Calculated properties

Calculations on K3NaMgCl6 (space group R-3c, rhombohedral) with r2SCAN meta-GGA yield a calculated energy band gap of 5.89 eV.
With HSE06 hybrid DFT, we obtain for MnCl3 (manganese(III) chloride) (space group R-3c, rhombohedral) a calculated energy band gap of 0.32 eV.
Calculations on CaGaCH (space group P4/nmm, tetragonal) with HSE06 hybrid DFT yield a calculated energy band gap of 1.62 eV.
Calculations on Ge2TeI2 (space group R-3m, rhombohedral) with HSE06 hybrid DFT yield a calculated energy band gap of 1.67 eV.
With HSE06 hybrid DFT, we obtain for LiBiSe2 (space group I41/amd) a calculated energy band gap of 0.83 eV.
Calculations on NaYCu2As2 (space group P-3m1, trigonal) with r2SCAN meta-GGA yield a calculated energy band gap of 0.00 eV.
Calculations on KNbMoN4 (space group I-4, tetragonal) with r2SCAN meta-GGA yield a calculated energy band gap of 1.57 eV.
Calculations on AuSbTe2 (space group P3m1) with HSE06 hybrid DFT yield a calculated energy band gap of 0.29 eV.
With r2SCAN meta-GGA, we obtain for RbCaTaO4 (space group R-3) a calculated energy band gap of 4.72 eV.
With HSE06 hybrid DFT, we obtain for InGaTeO6 (space group P312) a calculated energy band gap of 2.12 eV.
Measurements on Mg2In (P-62m) find a band gap of 0 eV (a metal, no gap). With DFT (PBEsol), we obtain for Mg2In (space group I4/mmm, tetragonal) a calculated energy band gap of 0.00 eV.
Calculations on double perovskite barium indium niobate with DD-r²SCANH with spin-orbit coupling yield a calculated energy band gap of 5.94 eV.